Computed values

Pd3Sc2Y (P4/mmm, tetragonal)
functional: PET-OMat-S (machine-learned potential)
elastic tensor component C44: 34.42 GPa
Poisson's ratio from the Hill-averaged bulk and shear moduli: 0.354
vL (polycrystal): 4.501 km/s
polycrystalline transverse sound velocity: 2.141 km/s
Debye temperature derived from elastic moduli: 267.0 K